Task: estimate the r²SCAN result for LaRhH4 [No. 71].
Answer: m_e* 0.21 m₀

Q: What does r2SCAN+rVV10 give for C17H16ClNO2 [P-1]?
A: The m_e* is 3.80 m₀.

Task: estimate the r2SCAN+rVV10 result for Sn2O(C4O4)·H2O [No. 12].
Answer: m_e* 3.90 m₀

Task: estimate the r²SCAN result for Ra4ScWReO12 [No. 160].
Answer: m_e* 2.20 m₀

Q: What does r2SCAN+U give for Mn5V(PO4)6 [No. 1]?
A: The m_e* is 1.20 m₀.

Task: estimate the r²SCAN result for KNO2 (potassium nitrite) [No. 14].
Answer: m_e* 7.30 m₀

Task: estimate the r2SCAN+rVV10 result for C6H18N4O4 [No. 14].
Answer: m_e* 1.60 m₀

Q: What does r2SCAN+rVV10 give for ScHBrCl [No. 187]?
A: The m_e* is 4.50 m₀.

Task: estimate the r2SCAN+rVV10 result for TlSbCl6 [No. 15].
Answer: m_e* 4.40 m₀

Q: What does r2SCAN+rVV10 give for Ag2PdBr4 [No. 64]?
A: The m_e* is 2.00 m₀.

Q: What does r²SCAN give for MgMnN2 [No. 166]?
A: The m_e* is 1.80 m₀.

Task: estimate the r²SCAN result for Ho2Cu2O2SeS [No. 99].
Answer: m_e* 0.34 m₀

Task: estimate the r2SCAN+rVV10 result for RbBiP2S6 [No. 4].
Answer: m_e* 5.10 m₀

Q: What does r2SCAN+rVV10 give for HgInTeI [No. 156]?
A: The m_e* is 0.16 m₀.

Q: What does r2SCAN+rVV10 give for Ag3SbF8 [No. 21]?
A: The m_e* is 0.71 m₀.

Q: What does r2SCAN+rVV10 give for TlGaI4 [P21/c]?
A: The m_e* is 1.50 m₀.

Task: estimate the r²SCAN result for Fr3(B12H12)At [No. 166].
Answer: m_e* 0.37 m₀

Q: What does r2SCAN+rVV10 give for RbHfSe2F [No. 11]?
A: The m_e* is 0.67 m₀.

Q: What does r²SCAN give for RbOsNbO6 [No. 8]?
A: The m_e* is 11.00 m₀.

Task: estimate the r2SCAN+U result for CsNaFe9(PO4)6F2 [No. 2].
Answer: m_e* 9.50 m₀

Q: What does r²SCAN give for Sc2Cr4Ga3N3 [No. 15]?
A: The m_e* is 1.40 m₀.

Task: estimate the r²SCAN result for RbZn(SO4)Cl [No. 14].
Answer: m_e* 0.53 m₀

Q: What does r²SCAN give for rhombohedral BiAlO3 [No. 161]?
A: The m_e* is 0.39 m₀.

Q: What does r²SCAN give for Na3Yb2(BO3)3 [Amm2]?
A: The m_e* is 33.00 m₀.

Task: estimate the r²SCAN result for Na2MgZnF6 [No. 14].
Answer: m_e* 0.55 m₀

Q: What does r2SCAN+rVV10 give for RbK2InI4 [No. 10]?
A: The m_e* is 0.60 m₀.

Q: What does r2SCAN+rVV10 give for Na3TeCl7 [No. 8]?
A: The m_e* is 3.60 m₀.

Task: estimate the r2SCAN+U+rVV10 result for Fe2InBr8 [No. 8].
Answer: m_e* 16.00 m₀

Q: What does r2SCAN+rVV10 give for CsInSnBr4 [No. 107]?
A: The m_e* is 0.28 m₀.

Q: What does r2SCAN+U give for Ca2FeAlO5 [Ima2]?
A: The m_e* is 26.00 m₀.

Q: What does r²SCAN give for CuZnP4O12 [No. 15]?
A: The m_e* is 29.00 m₀.

Task: estimate the r2SCAN+rVV10 result for C32H26CoF6N4O6 [No. 2].
Answer: m_e* 3.90 m₀